DFT results

## CePtSi (space group I4₁md, tetragonal), at p = 3 GPa
r²SCAN results
cell length a: 4.080 Å
c: 14.60 Å
volumetric mass density: 9.927 g/cm^3
average distance from each atom to its closest neighbor: 2.631 Å
shortest Ce–neighbor distance in the first coordination shell: 3.120 Å
longest Ce–neighbour distance in the first coordination sphere: 3.198 Å
observed: CePtSi (LaPtSi type, I41md) at ambient pressure: a = 4.202, c = 14.484 Å

## ZnTi₂O₄ (space group Fd3̄m, cubic), under biaxial strain of +1% in the (111) plane
GGA-PBEsol results
volume per atom: 11 Å^3/atom